Calculated properties

MeOH adsorbed on bare Ni(100), coverage 1.04 per nm², intact by RPBE => shortest adsorbate–surface O–Ni distance 2.19 Å